Simulation summary

With r2SCAN+rVV10, we obtain for the point defect As_Se (next to 3 Hf) in HfTaSe4 (P-3m1, No. 164) (1/16 substitution) (remark: doubtful: it includes the strain energy of another functional's geometry) a substitution energy of 1.96 eV.
Calculations on the point defect Sr_Ca (5-fold site) in Ca4AlBi (P4mm, No. 99) (1/16 substitution) with LAK (remark: doubtful: it includes the strain energy of another functional's geometry) yield a substitution energy of -0.24 eV.
Calculations on the point defect Si_Ga in In2AlGaAsSb3 (Amm2, No. 38) (1/4 substitution) with PET-OMAD-S (machine-learned potential) yield a substitution energy of 0.94 eV.
Calculations on Sn substituting for Ga in a sheet of GaS (1 in 18) with PBE yield a substitution energy of 1.85 eV.
Calculations on the point defect Sn_Al in GaAlO3 (R-3, No. 148) (1/8 substitution) with PET-OMat-S (machine-learned potential) yield a substitution energy of 5.39 eV.
Calculations on the point defect P_C in cubic diamond (C) (1/54 substitution) with PBEsol (remark: doubtful: it includes the strain energy of another functional's geometry) yield a substitution energy of 6.30 eV.
Calculations on As substituting for P in Na4HgP2 (R-3m) (1 in 8) with PBEsol yield a substitution energy of -0.10 eV.
With PET-OMat-S (machine-learned potential), we obtain for Sn substituting for Sb in Ti4Sb3 (I-43d) (1 in 12) a substitution energy of 0.34 eV.